Calculated properties

PBEsol+SOC gives Yb4Sb2O [I4/mmm] (on the lattice of Eu4Sb2O) (remark: 4f levels left out) a theoretical smallest direct gap of 0.716 eV.
LDA predicts that trigonal Li<sub>2</sub>TiCl<sub>6</sub> [P-31m] (on the lattice of Li2TiBr6) has a theoretical smallest direct gap of 2.208 eV.
LDA gives tetragonal MgZn<sub>7</sub>Se<sub>8</sub> [I-42m] a theoretical smallest direct gap of 1.394 eV.
PBEsol gives orthorhombic AgCNS a theoretical smallest direct gap of 2.170 eV.